First-principles data

GGA-PBEsol gives zirconium monosilicide (Fm-3m, cubic) a bulk modulus of 121 GPa.

Stillinger-Weber (force field) gives ordered Cd0.5Hg0.5Se (P-4m2, tetragonal) (biaxially strained by +1% in the (001) plane) (remark: without LO-TO splitting) a maximum zone-center phonon frequency (no LO-TO splitting) of 242 cm-1.